BiSb3Se4Te2 (Pm)
functional: GW (G0W0 from PBE)
calculated energy band gap: 0.42 eV